| Crystal | Space group | System | Functional | Remark | Result |
|---|---|---|---|---|---|
| alpha-Cu3V2O8 | P-1 | Re substituting for V, 1 in 4 | HISS | - | calculated HOMO-LUMO energy gap ΔE_HL 0.849 eV; total spin moment m_s of the cell 4 μB; highest spin magnetic moment among all atomic sites 0.807 μB |
| WMoVSe6 (tungsten molybdenum vanadium selenide) | - | freestanding sheet | r2SCAN | - | highest spin magnetic moment among all atomic sites 0.979 μB |
| triclinic W4Te3Se9 | P1, no. 1 | - | r2SCAN | - | electronic DOS in a window of about ±0.4 eV centered on the Fermi energy 0.387 states/eV per atom |
| orthorhombic intermetallic Mg2Cd4Y3Ag3 | Imm2, no. 44 | - | r2SCAN | - | density 6.978 g/cm³; average nearest-neighbour interatomic distance 2.993 Å; length of lattice vector a 4.962 Å; unit-cell parameter b 14.91 Å; length of lattice vector c 7.003 Å; average distance between Mg and its 8 nearest neighbours 3.048 Å |
| tetragonal intermetallic Sr2IrCu3Ga4 | P-4m2, no. 115 | - | HISS | - | electronic DOS in a window of about ±0.4 eV centered on the Fermi energy 0.378 states/eV per atom |
| cubic intermetallic Nb3Ru | Fm-3m, no. 225 | neutral interstitial H atom (H(i)), 32-atom cell | HSE06 | - | electronic DOS in a window of about ±0.4 eV centered on the Fermi energy 0.484 states/eV per atom |
| TaIr | Pmma | Co substituting for Ir (site 2 of 2), 1 in 12 | r2SCAN | - | substitution energy 1.40 eV |
| triclinic SeS (selenium monosulfide) | P1, no. 1 | As-on-Se substitution (AsSe) (site 1 of 3), 1 in 12 | MS0 | doubtful: a missing or small moment may come from starting with too little spin, or none | calculated widest band gap in the vicinity of the Fermi level 1.279 eV; calculated HOMO-LUMO energy gap ΔE_HL 0.000 eV |
| orthorhombic La2ScRh4Ge3 (lanthanum scandium rhodium germanide) | C222, no. 21 | Sb-on-Ge substitution (SbGe) (8-fold site), 1 in 9 | HSE06 | - | electronic DOS in a window of about ±0.4 eV centered on the Fermi energy 0.415 states/eV per atom |
| monoclinic Ba2GeSe4 | P2_1/m, no. 11 | P-on-Se substitution (PSe) (site 2 of 3), 1 in 16 | LDA | doubtful: it includes the strain energy of another functional's geometry | substitution energy 2.32 eV |
| tetragonal Ba2Ti2O5 (barium titanium oxide) | P4/mmm, no. 123 | neutral Ti self-interstitial (Ti(i)), 36-atom cell, from the pure elements | HSE06 | doubtful: it includes the strain energy of another functional's geometry | formation energy 4.55 eV |
| tetragonal intermetallic Hf2Pt9Ga | P4/mmm, no. 123 | - | r2SCAN+SOC | - | electronic DOS in a window of about ±0.4 eV centered on the Fermi energy 0.372 states/eV per atom |
| monoclinic intermetallic SrZn3(1 0 0) slab | C2/m, no. 12 | 6.1 Å film | r2SCAN+rVV10 | - | calculated band gap 0.00 eV |
| rhombohedral LaSc2AlO6 (lanthanum scandium aluminum oxide) | R3, no. 146 | - | SevenNet-l3i5+D3(BJ) (machine-learned potential) | - | formation energy per atom -3.43 eV atom⁻¹ |
| AuCu3-type Pu3Ga(1 1 1) slab | - | 5.1 Å film | r2SCAN | not the ground state; doubtful: it includes the strain energy of another functional's geometry | γ_surf 1.12 J/m^2 |
| tetragonal LaZnSi (lanthanum zinc silicide) | I4_1md, no. 109 | (1 1 0) surface plane, 7.5 Å film | r2SCAN+SOC | - | electronic DOS in a window of about ±0.2 eV centered on the Fermi energy 0.540 states/eV per atom |
| tetragonal intermetallic ZrTaNb2 | P4/mmm, no. 123 | - | optB88-vdW | - | bulk elastic modulus 147 GPa |
| B2 IrAl | Pm-3m | Bi substituting for Al, 1 in 16 | r2SCAN | - | substitution energy 6.66 eV |
| tetragonal KGaPo2(1 0 1) slab | I4/mcm, no. 140 | 8.2 Å film | optB88-vdW | - | calculated band gap 1.04 eV |
| orthorhombic BiSF | Pnma, no. 62 | freestanding sheet, 1 layer | HISS+SOC | - | valence band maximum below the vacuum level 6.91 eV |
| monoclinic Pd2GeO6 | C2/m, no. 12 | - | SevenNet-0+D3(BJ) (machine-learned potential) | without LO-TO splitting | highest phonon wavenumber at q = 0 (without LO–TO splitting) 525 cm^-1 |
| GaAl4P2Sb3 | Imm2 | - | MACE-MPA-0 (machine-learned potential) | - | cell volume per atom 25.7 Å3/atom |
| monoclinic Rb8Pt2AsP3 | Cm, no. 8 | - | r2SCAN | - | cell volume per atom 38.5 Å3/atom |
| rhombohedral HfZrTaSe6 (hafnium zirconium tantalum selenide) | R3, no. 146 | - | HSE06+D3(BJ) | doubtful: it includes the strain energy of another functional's geometry | formation energy per atom -1.28 eV atom⁻¹ |
| IrCuB | Fdd2 | - | r2SCAN+SOC | - | calculated band gap 0.00 eV |
| triclinic YSc2Hf3C5N | P1, no. 1 | - | r2SCAN | - | density 8.408 g/cm³; average nearest-neighbour interatomic distance 2.291 Å; length of lattice vector a 5.741 Å; unit-cell parameter b 5.743 Å; length of lattice vector c 5.780 Å; average distance between N and its 6 nearest neighbours 2.333 Å |
| tetragonal intermetallic Ag3Cu2 | P4/mmm, no. 123 | - | PET-OMat-S (machine-learned potential) | - | wavenumber of the lowest-lying optical phonon at the Brillouin zone centre (negative if imaginary) 36.95 cm^-1 |
| BaIrGa6 | P4/mmm | - | r2SCAN | - | length of lattice vector a 4.407 Å; length of lattice vector c 8.250 Å |
| orthorhombic intermetallic Ta2VRu5(1 0 0) slab | Pbam, no. 55 | 13.3 Å film | BEEF-vdW | - | electronic DOS in a window of about ±0.2 eV centered on the Fermi energy 0.706 states/eV per atom |
| trigonal Ta3MoSi2C6 | P3m1, no. 156 | B-on-C substitution (BC) (site 5 of 6), 1 in 24 | HSE06 | - | electronic DOS in a window of about ±0.4 eV centered on the Fermi energy 0.297 states/eV per atom |
| orthorhombic SrPd4Si (strontium palladium silicide) | Pmma, no. 51 | neutral Pd vacancy (VPd) (site 1 of 3), 24-atom cell | r2SCAN | - | maximum host-atom displacement Δr_max 0.198 Å |
| Rb2ZrBr6 (rubidium zirconium bromide) | - | slab model of the (111) surface, about 12 Å thick (on the ordered crystal's own axes), with Tl for the outermost Rb | PBEsol | - | average nearest-neighbour interatomic distance 2.799 Å; thickness between the outermost atoms 9.167 Å; substituent–host NN distance in the slab 3.193 Å |